[r2SCAN] Sc4CSe3 in I4/mmm: V/N = 18.8 Å³ per atom
[OFR2] KGa in Pnma: computed bandgap = 0.00 eV
[r2SCAN] YPdAs, (100)-oriented film, thickness: approx. 14 Å, indexing: ordered cell, substitution: Lu for outermost Y: E_vac − E_F = 2.69 eV
[r2SCAN] Rb5AuO2Po in P4/mmm, neutral rubidium vacancy (10-fold site), 36-site supercell: average outward relaxation of the first-neighbor shell around the defect = 0.140 Å, maximum host-atom displacement = 0.221 Å
[SevenNet-l3i5 (machine-learned potential)] Zr2Ni2In (110) surface in Cmmm, 11.3 Å thick layer: γ_surf = 1.45 J/m2
[HSE06] In6Ga6PN9As2 in P3m1, middle pair (remark: doubtful: it includes the strain energy of another functional's geometry): defect pairing energy (negative when pairing is favourable) = -0.387 eV
[vdW-DF-cx] Cu4In2SnSb in Pm (remark: doubtful: it includes the strain energy of another functional's geometry): Cu2InSn–Cu2InSb mixing energy (Pmc21 endmembers as reference) = 1.637 meV per atom
[EV93] Zr3Ti2Zn (110) surface in P4/mmm, 6.4 Å thick layer (remark: doubtful): density of states within about 0.2 eV of the Fermi energy = 1.476 states/eV per atom
[LDA] Y4NbN5 (110) surface in I4, 10.6 Å thick layer: density of states within about 0.2 eV of the Fermi energy = 0.295 states/eV per atom
[HSE06] ramsdellite-type TiO2: computed widest gap in the density of states around E_F = 4.137 eV, computed HOMO-LUMO gap = 4.137 eV; vs measured: TiO2 (anatase, I41/amd): band gap = 3.2 eV
[vdW-DF-C09] SrCd6Ag4 in P-6m2: V/N = 21.1 Å³ per atom
[r2SCAN] Cr2Rh3Pt4 in C2/m (remark: not the ground state; doubtful): a-axis length = 8.630 Å, lattice parameter b = 3.877 Å, c = 8.171 Å, crystallographic density D_x = 15.27 g/cm³, mean NN distance = 2.690 Å, conventional-cell β = 108.4 deg
[MACE-MPA-0 (machine-learned potential)] Y3PtAl3Ge2 in P-62m: enthalpy of formation = -0.91 eV/atom
[BLYP] AgSnBi in F-43m: density of states within about 0.4 eV of the Fermi energy = 0.470 states/eV per atom
[rMS-RPBEl] Sr2VN3 (001) surface in C2/c, 18.3 Å thick layer: ionization energy = 3.64 eV
[PBEsol] α-Mg2C3, zinc substitutional on carbon (2-fold site), 1 out of 24 (remark: doubtful: the moment doesn't fit the electron count, so bands are partly filled on this k-mesh): total magnetization of the cell = 1.766 μ_B, maximum local spin moment = 0.210 μ_B
[PBEsol] Zr3Pt2AuAl3 in P-62m (remark: without LO-TO splitting): highest optical phonon frequency at Γ = 332 1/cm
[r2SCAN+D4] Sr2InSbO6 in C2/m, phosphorus substitutional on oxygen (3-fold site), 1 out of 18: total magnetization of the cell = 1 μ_B, maximum local spin moment = 0.482 μ_B
[r2SCAN+SOC] Sn2HgS3 (100) surface in I4/mmm, 8.1 Å thick layer: electron affinity χ = 3.54 eV
[vdW-DF3-opt1] SrHfP2O8 in C2/m: computed widest gap in the density of states around E_F = 4.776 eV, computed HOMO-LUMO gap = 4.776 eV
[rev-vdW-DF2] Au3InSbBi in P2_1/m, neutral antimony vacancy, 24-site supercell: density of states within about 0.4 eV of the Fermi energy = 0.426 states/eV per atom
[r2SCAN+rVV10] NiSe4S2F2 in Cm (remark: doubtful: it includes the strain energy of another functional's geometry): NiS6F2–NiSe6F2 mixing energy (P-1 endmembers as reference) = 13.61 meV per atom
[HSE06] Zr4VCN4 in Cm, hafnium substitutional on zirconium (site 4 of 4), 1 out of 12: density of states within about 0.4 eV of the Fermi energy = 0.300 states/eV per atom
[r2SCAN] Sc6PtSn2 in P31m, neutral scandium vacancy (14-fold site), 27-site supercell: average outward relaxation of the first-neighbor shell around the defect = -0.225 Å, maximum host-atom displacement = 0.438 Å
[LDA] Pt8Ag (0001) surface in P-31m, 20.4 Å thick layer: E_vac − E_F = 6.03 eV
[HSE06+D3] MgI2 in P3m1: computed bandgap = 4.48 eV
[DD-RSH-CAM] MgZnW2O8 in P2: computed bandgap = 5.69 eV
[r2SCAN] Hf2FeIr in Fm-3m, cobalt substitutional on iron, 1 out of 8: density of states within about 0.4 eV of the Fermi energy = 0.414 states/eV per atom, spin polarization near the Fermi level = 47.72 %, total magnetization of the cell = 8.732 μ_B, maximum local spin moment = 1.743 μ_B
[r2SCAN] Co4Cu in I4/m, (100) surface, 8.2 Å film: magnetization M = 1.49 μB per atom
[r2SCAN] ScGeSe in P4/nmm, (100) surface, 9.2 Å film: density of states within about 0.2 eV of the Fermi energy = 0.397 states/eV per atom
[HSE06] CaYSeS in R3m: computed bandgap = 0.00 eV
[r2SCAN] CoNi4 in I4/m: V/N = 10.5 Å³ per atom